DFT results

ThB12 [Fm-3m]; linear response in r2SCAN; electron-phonon coupling λ 0.29
N4 Nb1 Ti3 [P6₃/mmc, no. 194]; linear response in r2SCAN; electron-phonon coupling λ 0.88
Pb1 Pt1 Zr6 [Pm-3, no. 200]; linear response in r2SCAN; electron-phonon coupling λ 0.78
Nb2 Ti1 [P-3m1, no. 164], spin-orbit: if heavy; linear response in r2SCAN; electron-phonon coupling λ 1.45
C6 Mo2 Sc1 Ti3 [R-3m, no. 166]; linear response in r2SCAN; electron-phonon coupling λ 1.19
Mo1 Sc1 Tc3 Zr1 [R3m, no. 160], spin-orbit: if heavy; linear response in r2SCAN; electron-phonon coupling λ 0.89
Ti4Nb5Re [P4/m]; linear response in r2SCAN; electron-phonon coupling λ 1.09
C1 V2 [P-3m1, no. 164]; linear response in r2SCAN; electron-phonon coupling λ 0.18
HoRh4B4 [P42/nmc]; linear response in r2SCAN; electron-phonon coupling λ 1.09
rhombohedral Ni₃C; linear response in r2SCAN; electron-phonon coupling λ 0.36
Ge1 Nb1 Pt1 [Pnma, no. 62]; linear response in r2SCAN; electron-phonon coupling λ 1.08
Ti2Nb2C3Cl2 [R3m]; linear response in r2SCAN; electron-phonon coupling λ 0.43